DFT results

Co2AlGe [P4/mmm], neutral Al vacancy, 32-atom cell by PBEsol -> electronic density of states near the Fermi level (within about 0.4 eV) 0.536 states/eV per atom
orthorhombic TaNbWAl9 [Fmm2, orthorhombic] by rev-vdW-DF2 -> electronic density of states near the Fermi level (within about 0.4 eV) 0.321 states/eV per atom
rhombohedral Sc2NO [R-3m, rhombohedral], zirconium at the scandium position, 1/26 substitution by r2SCAN+SOC -> electronic density of states near the Fermi level (within about 0.4 eV) 0.261 states/eV per atom
tetragonal IrNi2 [I4/mmm, tetragonal], platinum at the nickel position, 1/18 substitution by HSE06 -> electronic density of states near the Fermi level (within about 0.4 eV) 0.920 states/eV per atom
trigonal Pd2Ag7 [P-31m, trigonal], gold at the silver position (next to 10 Ag and 2 Pd), 1/21 substitution by r²SCAN (remark: doubtful) -> electronic density of states near the Fermi level (within about 0.4 eV) 0.332 states/eV per atom
La2Y4LiAg5 [I4/mmm] by PBEsol -> electronic density of states near the Fermi level (within about 0.4 eV) 0.943 states/eV per atom, E_mix (ref. LaY2Ag3 and LaY2Li3, both P4/mmm) -11.59 meV/atom
orthorhombic TiNb2WAl12 [Cmm2, orthorhombic], neutral tungsten-on-niobium antisite (site 2 of 2), supercell of 48 atoms by r2SCAN-L -> electronic density of states near the Fermi level (within about 0.4 eV) 0.224 states/eV per atom
TaCu3Zn2 [P4/mmm], neutral H interstitial, 24-atom cell by mBEEF -> electronic density of states near the Fermi level (within about 0.4 eV) 0.353 states/eV per atom
Zr3AlC [Cmcm] by optB88-vdW -> electronic density of states near the Fermi level (within about 0.4 eV) 0.726 states/eV per atom
orthorhombic BaPbCu2Te4 [Imma, orthorhombic] by PBEsol -> electronic density of states near the Fermi level (within about 0.4 eV) 0.211 states/eV per atom
hexagonal TaCrAlC [P-6m2, hexagonal], neutral native aluminum interstitial, supercell of 32 atoms by r²SCAN -> electronic density of states near the Fermi level (within about 0.4 eV) 0.445 states/eV per atom, spin polarization P close to the Fermi level 14.14 %, largest atomic spin magnetic moment 1.931 μB
Hf2MnRh [P4/mmm] by HSE12s -> electronic density of states near the Fermi level (within about 0.4 eV) 0.222 states/eV per atom
trigonal La3CoGa3Ge2 [P31m, trigonal], neutral germanium vacancy, supercell of 27 atoms by PBEsol -> electronic density of states near the Fermi level (within about 0.4 eV) 0.578 states/eV per atom, total spin moment per cell 0.000 μB, largest atomic spin magnetic moment 0.000 μB
monoclinic Sn3Si5C3Ge5 [Pm, monoclinic], phosphorus at the germanium position (site 1 of 5), 1/10 substitution by r²SCAN -> electronic density of states near the Fermi level (within about 0.4 eV) 0.130 states/eV per atom
Hf4Nb3C7 [C2/m] by SCAN -> electronic density of states near the Fermi level (within about 0.4 eV) 0.263 states/eV per atom
cubic HfWCr4 [F-43m, cubic], manganese at the chromium position, 1/16 substitution by r²SCAN -> electronic density of states near the Fermi level (within about 0.4 eV) 1.034 states/eV per atom
rhombohedral Ta2RuCoSi2 [R-3m, rhombohedral], neutral silicon vacancy, supercell of 24 atoms by rev-vdW-DF2 -> electronic density of states near the Fermi level (within about 0.4 eV) 0.657 states/eV per atom
Zr2CuSi4 [Cmcm], Hf substituting for Zr (10-fold site), 12.5% Hf by r2SCAN+SOC -> electronic density of states near the Fermi level (within about 0.4 eV) 0.248 states/eV per atom
Pt4PdCu7 [P-3m1] by HSE06 -> electronic density of states near the Fermi level (within about 0.4 eV) 0.287 states/eV per atom
Cu2Au7 [P-31m] by HSE06 -> electronic density of states near the Fermi level (within about 0.4 eV) 0.222 states/eV per atom
triclinic Sr2Pt2GaSn3 [P1, triclinic] by EV93 -> electronic density of states near the Fermi level (within about 0.4 eV) 0.354 states/eV per atom
YHf5N6 [C2/m], neutral Hf vacancy (site 1 of 3), 36-atom cell by rMS-RPBEl -> electronic density of states near the Fermi level (within about 0.4 eV) 0.208 states/eV per atom
monoclinic PdPt11Te6 [Cm, monoclinic], middle pair by PBEsol -> electronic density of states near the Fermi level (within about 0.4 eV) 0.471 states/eV per atom
hexagonal Ca3AuIn3Ge2 [P-62m, hexagonal] by PBEsol -> electronic density of states near the Fermi level (within about 0.4 eV) 0.234 states/eV per atom